Calculated properties

According to PBEsol+SOC, the (100) surface of Co2PtSi2 (P4/mbm) (9.9 Å film) has a work function φ of 4.9 eV.

At the vdW-DF-cx level, a thin (001)-oriented layer of Mo2NbV6 (roughly 9 angstroms thick, using the ordered phase's crystallographic axes) shows a work function φ of 3.3 eV.

At the HISS level, the (100) surface of WSi (P4/nmm) (11.0 Å film) shows a work function φ of 4.4 eV.

In experiments on Rb (Im-3m), the work function is 2.21 eV (polycrystal). At the r2SCAN+SOC level, a (001)-oriented surface of Rb (I4/mmm, No. 139) (10.7-Å-thick slab) shows a work function φ of 2.1 eV.

According to HSE, a (100)-oriented surface of CaCd2Cu9 (P4/mbm, No. 127) (12.4-Å-thick slab) has a work function φ of 4.2 eV.

At the r²SCAN level, the (110) surface of ZrIrNiAl (F-43m) (6.6 Å film) shows a work function φ of 4.1 eV.

According to HSE, a (110)-oriented surface of BaIn2Y (P4/mmm, No. 123) (5.5-Å-thick slab) (remark: doubtful) has a work function φ of 3.0 eV.

According to HSE, a (100)-oriented surface of C4MoTa4 (I4/m, No. 87) (13.8-Å-thick slab) has a work function φ of 3.6 eV.

According to WC, a (10-10)-oriented surface of As2BaCu4 (R-3m, No. 166) (6.0-Å-thick slab) has a work function φ of 3.3 eV.

At the BEEF-vdW level, a (101)-oriented surface of Ga3Nb4V (I4/mcm, No. 140) (6.7-Å-thick slab) shows a work function φ of 4.0 eV.

At the HSE level, a (100)-oriented surface of AlCaSiZn2 (I-4m2, No. 119) (4.0-Å-thick slab) shows a work function φ of 4.4 eV.

According to GGA-PBEsol, a (110)-oriented surface of AuSb (Fm-3m, No. 225) (10.0-Å-thick slab) has a work function φ of 4.8 eV.